Within GGA-PBEsol, Ni3W [No. 194] (+2.4% biaxial strain in the (11-20) plane) is found to have a reflectivity R(λ = 589 nm) of 66.49 %, a real part of the complex refractive index at 589 nm of 4.792, an absorption index k at 589 nm of 4.863, a real part of the complex refractive index at 193 nm of 1.025 and an absorption index k at 193 nm of 2.184.

Within GGA-PBEsol, MnFrP [No. 129] is found to have a lowest zone-centre optic mode frequency (negative when imaginary) of 33.64 cm⁻¹.